{"compound": "Pd₃Ni(0001) surface", "space_group": "P6₃/mmc, no. 194", "system": "thickness t = 6.6 Å", "method": "PET-OMat-S (machine-learned potential)", "surface formation energy [J m-2]": 1.33}
{"compound": "MgY₂AlN", "space_group": "P4/mmm, no. 123", "method": "r2SCAN", "density of states within about 0.4 eV of the Fermi energy [states/eV per atom]": 0.178}
{"compound": "La₄Ag₃Cu", "space_group": "P4/mmm, no. 123", "system": "silver-site cadmium (8-fold site), 1 out of 12", "method": "r2SCAN", "a-axis lattice constant [Å]": 3.778, "unit-cell parameter c [Å]": 15.12, "average of the 8 shortest interatomic distances from the doping site [Å]": 3.356, "atomic volume change ΔΩ/Ω0 [%]": 0.522}
{"compound": "LaPt₃Sb", "space_group": "I4mm, no. 107", "system": "neutral platinum vacancy (9-fold site), 25-atom cell, μi = μi(pure element)", "method": "HSE06", "remark": "doubtful: it includes the strain energy of another functional's geometry", "defect formation energy [eV]": 2.00}
{"compound": "MgZn₅S₃Se₃", "space_group": "Cm, no. 8", "method": "HSE06", "a-axis lattice constant [Å]": 14.65, "cell parameter along the b axis [Å]": 3.960, "unit-cell parameter c [Å]": 9.438}
{"compound": "wurtzite SiC", "system": "silicon-site germanium, 1 out of 24", "method": "r2SCAN", "a-axis lattice constant [Å]": 3.080, "unit-cell parameter c [Å]": 5.058, "average of the 4 shortest interatomic distances from the doping site [Å]": 1.958, "atomic volume change ΔΩ/Ω0 [%]": 0.614}
{"compound": "Ba4CaAg", "space_group": "P4/mmm", "system": "(110) surface, 8.7 Å film", "method": "HISS", "remark": "doubtful: it includes the strain energy of another functional's geometry", "surface formation energy [J m-2]": 0.32}
{"compound": "ZnSnPSb", "space_group": "I2₁2₁2₁, no. 24", "system": "phosphorus-site carbon, 1 out of 8", "method": "r2SCAN+D3(BJ)", "energy of substitution [eV]": 2.94}
{"compound": "Ba₂FeNbO₆", "space_group": "P4/mmm, no. 123", "system": "neutral iron-on-niobium antisite, 40-atom cell, μi = μi(pure element)", "method": "PBEsol", "remark": "not the ground state", "defect formation energy [eV]": 5.56}
{"compound": "CdZnSiGeAs4", "space_group": "I-4", "method": "PBEsol", "cell volume per atom [Å^3/atom]": 23.2}
{"compound": "WMoS₃Se", "space_group": "Pmc2₁, no. 26", "system": "two-dimensional crystal, layer count 2", "method": "HISS+SOC", "calculated lowest direct bandgap [eV]": 1.699}
{"compound": "Ta₃Al₂C(001) surface", "space_group": "P4₁32, no. 213", "system": "thickness t = 8.8 Å", "method": "MS1", "vacuum work function [eV]": 3.99}
{"compound": "Gd₃SbO₇", "space_group": "Cmcm, no. 63", "method": "PBEsol", "a-axis lattice constant [Å]": 7.460, "cell parameter along the b axis [Å]": 10.59, "unit-cell parameter c [Å]": 7.535}
{"compound": "Sn₅Ge₁₁", "space_group": "P1, no. 1", "system": "neutral tin vacancy (site 1 of 5), 48 atoms/cell", "method": "BEEF-vdW", "density of states within about 0.4 eV of the Fermi energy [states/eV per atom]": 0.170}
{"compound": "BeSiAs2", "space_group": "Pmn21", "method": "r2SCAN", "remark": "doubtful", "harmonic mean of the directional hole effective masses [m0]": 0.411}
{"compound": "chalcopyrite CuBS₂", "system": "boron-site platinum, 1 out of 8", "method": "PBEsol", "energy of substitution [eV]": 1.95}